DFT results

ZnTiO3 (space group P-1) by HSE06 => calculated smallest direct gap 5.013 eV; vs experimental value: ZnTiO3 (R-3): band gap 3.06 eV
Pt3Cd (space group Pm-3m), -1.6% biaxial strain in the (001) plane by LDA (remark: without LO-TO splitting) => highest zone-center phonon 213 cm⁻¹
Co3Si (space group P6_3/mmc), under biaxial strain of +3% in the (10-10) plane, other dimensions fixed by HISS => density of states within about 0.2 eV of the Fermi level 0.464 states/eV per atom, energy relative to the unstrained cell 36.45 meV/atom, mean in-plane stress, positive in tension 18.44 GPa
Sn6SiO8 (space group F-43m) by rVV10 => calculated band gap 1.46 eV
Ni2MgSb (space group Fm-3m) by BEEF-vdW => formation energy -0.25 eV per atom
Co2CuAl5 (space group Pm) by SCAN (remark: doubtful: it includes the strain energy of another functional's geometry) => formation energy -0.30 eV per atom
CsH2PO3S (space group Cm) by PBEsol => shear modulus (Hill average) 13.04 GPa, Young's modulus (Hill average) 33.06 GPa, Poisson's ratio (Hill average) 0.268, longitudinal speed of sound in a polycrystal 3.631 km/s, transverse speed of sound in a polycrystal 2.045 km/s
TiAu4 (space group I4/m) by AM05 => calculated band gap 0.00 eV
B3As2Sb (space group P3m1), -1.5% (10-10) biaxial strain by PET-OMat-S (machine-learned potential) => mean lattice thermal conductivity at 300 K 298.8 W/(m K), lattice thermal conductivity across the c axis at 300 K 355.3 W/(m K), lattice thermal conductivity along the c axis at 300 K 185.9 W/(m K), mean lattice thermal conductivity at 300 K with a single isotope of each element 347.9 W/(m K)
VRuRhPt (space group Pmmm) by LDA => density of states within about 0.2 eV of the Fermi level 0.601 states/eV per atom, mean Fermi velocity 4.628 10⁵ m/s
tetragonal FeSi2, -0.8% (001) biaxial strain by SG4 => lowest optical phonon at the zone centre (negative if imaginary) 232.3 cm⁻¹
tetragonal Cu2HgI4, ε_[001] = -3%, uniaxial by HSE06 => mean transverse strain 1.074 %
RbO2Cl (space group Cmcm), +5.4% shear strain between [001] and [100] by PBE0 => calculated band gap 5.00 eV
RbRhTe2 (space group P-3m1) by PBEsol => electron effective mass 0.25 electron masses
ordered Sn0.5Ge0.25Si0.25 (space group P-4m2) by PBEsol => bulk modulus 56 GPa
CrMoNi8 (space group P4/m) by LDA (VWN) (remark: doubtful: it includes the strain energy of another functional's geometry) => energy of mixing from CrNi4 and MoNi4 in the I4/m structure 5.477 meV/atom
CaZnSi (space group I4_1md) by SevenNet-l3i5 (machine-learned potential) => formation energy -0.44 eV per atom
RuIr2Si2 (space group P-3m1) by HSE06 => formation energy -0.72 eV per atom
Zr2Ta2C3Si (space group Imm2) by HSE06 (remark: doubtful: it includes the strain energy of another functional's geometry) => formation energy -0.48 eV per atom
HgPbZn3S3Te2 (space group Cm), cell parameters taken from CdHgZn3S3Te2 by HSE06 => mean distance to the nearest neighbour 2.445 Å, mean distance from the Pb site to its 4 nearest neighbours 2.913 Å
Mg3TiRh4 (space group R-3m) by PBEsol => elastic constant C33 263.7 GPa, elastic constant C44 68.17 GPa, Poisson's ratio (Hill average) 0.293, longitudinal speed of sound in a polycrystal 5.663 km/s, transverse speed of sound in a polycrystal 3.064 km/s, elastic Debye temperature 417.9 K
Rb2NaAgTiS4 (space group C222) by PBEsol (remark: without LO-TO splitting) => highest zone-center phonon 416 cm⁻¹
ZrMoS4 (space group Pm) by r2SCAN+D3(BJ) => lowest optical phonon at the zone centre (negative if imaginary) 114.0 cm⁻¹
La2Au (space group Fm-3m) by PBEsol => calculated band gap 0.00 eV